Calculated properties

crystal & case & functional & remark & total electron ionization cross section at 200 eV [Å²] & total electron ionization cross section at 500 eV [Å²] & total electron ionization cross section at 1000 eV [Å²] \\
\hline
gaseous [ZnF2]2 & name: zinc difluoride dimer & binary-encounter-Bethe (BEB) theory on G0W0 levels//ωB97X-D3(BJ) & not checked against measurements & 9.86 & 7.15 & 4.79 \\